- clean Si(111)-(2×2) adatom reconstruction, reaction BH3(g) → BH2* + H* (dissociative adsorption; BH2 goes to the Si rest atom and H to the Si adatom) at an adatom and the nearest rest atom (bare Si and bare Si), surface cell area 1.54 nm²: r²SCAN+rVV10 zero-point correction to the activation barrier (from the adsorbed state) -0.04 eV, zero-point correction to the transition-state energy (relative to the separated reactants) 0.02 eV, zero-point correction to the adsorption energy before reaction 0.07 eV, zero-point correction to the reaction energy (from the separated reactants to the product) 0.07 eV